DFT results

Task: estimate the PBE result for Li7Sn intermetallic (Im-3m, No. 229).
Answer: formation energy -0.2 eV per atom

Task: estimate the r²SCAN result for Ac2LiO7Si2 (P-42_1m, No. 113).
Answer: largest atomic moment 0.04 μB, magnetisation 0.06 T, size of the spin polarisation at Fermi level 71 % and lead of parallel spins over the best other order 44 meV per magnetic atom

Q: What does r²SCAN give for Tl2CaO2 (thallium calcium oxide) (R-3m, No. 166)?
A: The magnetic moment is 0.0 μB per atom.

Task: estimate the r²SCAN result for potassium hexafluoroniobate (Fm-3m, No. 225).
Answer: electronic permittivity by r2SCAN 1.72

Q: What does r²SCAN+rVV10 give for Ba3Os2O7 (barium osmium oxide) (I4/mmm, No. 139)?
A: The volume is 14 Å³ per atom.

Q: What does r²SCAN give for CdMn3Te4 (cadmium manganese telluride) (P-4m2, No. 115)?
A: The formation energy is -0.6 eV per atom.

Experimentally, KMnO4 (Pnma) has a formation enthalpy of -813.4 kJ/mol (298 K).
Q: What does r²SCAN give for potassium permanganate (Pnma, No. 62)?
A: The formation energy is -1.6 eV per atom.

Q: What does PBE0 give for KPbF3 (potassium lead fluoride) (R-3, No. 148)?
A: The calculated least direct gap is 6.43 eV, the density is 4.96 g/cm³ and the energy above competing phases is -16 meV/atom.

Task: estimate the r²SCAN result for AgGaSiTe4 (Pc, No. 7).
Answer: magnetic moment 0.0 μB per atom

Q: What does PBE give for ScHfSi (scandium hafnium silicide) (I4/mmm, No. 139)?
A: The volume is 20 Å³ per atom.

Task: estimate the r²SCAN+rVV10 result for BrClCr (Pmn2_1, No. 31).
Answer: density 3.82 g/cm³ and cohesive energy 3.38 eV/atom

Task: estimate the the RPA on formation and cohesion (on PBEsol's orbitals) result for La3Nb2N6 (lanthanum niobium nitride) (I4/mmm, No. 139).
Answer: formation energy by the RPA -1.33 eV per atom

Task: estimate the r²SCAN+D4 result for Lu2O13Te5 (P-1, No. 2).
Answer: magnetic moment 0.0 μB per atom

Q: What does r²SCAN give for Pd3Pb2S2 (palladium lead sulfide) (Imma, No. 74)?
A: The formation energy is -0.5 eV per atom.

As measured, YFe2 (Fd-3m) has an ordered moment of 1.77 μB (cubic, for Fe, from net magnetization and neutron Y moment) and a saturation moment per atom of 0.967 μB (0 K).
Task: estimate the r²SCAN result for C15 YFe2 (Fd-3m).
Answer: largest atomic moment 2.58 μB, magnetisation 0.86 T, size of the spin polarisation at Fermi level 75 % and lead of parallel spins over the best other order 81 meV per magnetic atom

Task: estimate the r²SCAN+U result for NaRuWO6 (P21).
Answer: volume 12 Å³ per atom

Task: estimate the r²SCAN result for NaO5PTc (C2/c, No. 15).
Answer: largest atomic moment 1.39 μB, magnetisation 0.00 T and lead of parallel spins over the best other order -265 meV per magnetic atom

Task: estimate the PBE result for palladium dioxide (Pbcn, No. 60).
Answer: formation energy -0.3 eV per atom

Q: What does HSE06 give for KInMo2O8 (potassium indium molybdenum oxide) (R-3, No. 148)?
A: The calculated band gap is 5.4 eV.

Task: estimate the r²SCAN result for PdTiF8 (palladium titanium fluoride) (C2, No. 5).
Answer: calculated least direct gap 1.89 eV

Q: What does PBE give for AsCoO4 (P2_1/c, No. 14)?
A: The volume is 9 Å³ per atom.

Q: What does r²SCAN give for Cu2GeMn2S5 (C2, No. 5)?
A: The density is 4.03 g/cm³, the energy above competing phases is 19 meV/atom and the cohesive energy is 3.97 eV/atom.

Task: estimate the r²SCAN result for CeWC2 (cerium tungsten carbide) (Pnma, No. 62).
Answer: formation energy -0.3 eV per atom

Task: estimate the PBE result for zinc indium sulfide (I-42d, No. 122).
Answer: magnetic moment 0.0 μB per atom

Q: What does r²SCAN give for Sb2SiV4 (I4/mcm, No. 140) (spin polarisation off)?
A: The formation energy is -0.3 eV per atom.

Q: What does HSE06 give for BaYbHf2O6 (Pmc21)?
A: The formation energy is -3.4 eV per atom.

Task: estimate the r²SCAN result for Na2ZnH4 (sodium zinc hydride) (P-42_1c, No. 114).
Answer: formation energy -0.2 eV per atom

Q: What does r²SCAN+U give for AsLiMn2O6 (P-1, No. 2)?
A: The calculated least direct gap is 1.73 eV.

Task: estimate the r²SCAN+rVV10 result for TaNbS (tantalum niobium sulfide) (P4/nmm, No. 129).
Answer: volume 17 Å³ per atom

Q: What does PBE give for Cs5TlTe3 (cesium thallium telluride) (Cm, No. 8)?
A: The density is 4.02 g/cm³, the energy above competing phases is 14 meV/atom and the cohesive energy is 2.33 eV/atom.

Q: What does r²SCAN give for BaTaSe3 (barium tantalum selenide) (P6_3/mmc, No. 194)?
A: The formation energy is -1.5 eV per atom.

Task: estimate the PBE result for BC3Y (Pbam, No. 55).
Answer: formation energy -0.3 eV per atom